crystal & space group & theory & remark & result \\
\hline
Zr$_3$Mn$_2$Rh & P4/mmm & r2SCAN & - & V/N 18.3 Å³ per atom \\
CrIr2Pd & R-3m & r2SCAN & - & magnetic moment 0.00 μ_B/atom \\
MnPd$_2$Te$_3$ & C2/m & r2SCAN & - & V/N 24.3 Å³ per atom \\
CsLi2ErI6 & R-3 & r2SCAN+rVV10 & - & electron effective mass for density of states calculations 5.2 m_e; CB effective density of states at 300 K 3e+20 cm⁻³; energy difference between the first and second conduction bands 0.01 eV; m$_h$ 1.9 m_e; effective hole mass for density of states calculations 4.5 m_e; 300 K effective density of valence-band states N$_V$ 2.4e+20 cm⁻³ \\
CaPt$_3$In$_6$ & P2$_1$/m & r2SCAN & - & nearest-neighbour Pt–In distance 2.67 Å; nearest-neighbour Ca–Pt distance 3.16 Å \\
LaCuAu$_2$ & C2/c & r2SCAN & - & small-sphere absorption in water over the 400–700 nm range 18 μm²/μm³; small-sphere absorption in water over the 700–1350 nm range 6.8 μm²/μm³ \\
BaCrThN$_4$ & P2$_1$/m & r2SCAN & - & thorium 5f occupation number per atom 0.6; occupied Th 5f band centre relative to the VBM -1.45 eV; nitrogen 2p occupation number per atom 4.0; occupied N 2p band centre relative to the VBM -2.03 eV \\
La$_3$Rh$_2$Pd$_2$Ge$_4$ & Immm & r2SCAN & - & real part of the relative permittivity at 633 nm -1.6; ε$_2$ at 633 nm 10 \\
NaAu(SO4)2 & P21/c & r2SCAN & - & enthalpy of formation -1.29 eV atom⁻¹ \\
Sr$_2$LaMoO$_6$ & P2$_1$/c & r2SCAN+U & - & electron effective mass perpendicular to the ab plane 1.0 m_e; electron effective mass along [010] 1.8 m_e; electron effective mass m$_e$* along the a direction 1.9 m_e \\
CrPd$_8$Au$_2$ & C2/m & r2SCAN & - & N(E$_F$) with SOC 1.12 per eV per atom \\
K3SmSi2O7 & P63/mcm, no. 193 & HSE06 & 4f levels left out & calculated minimum direct band gap 5.20 eV \\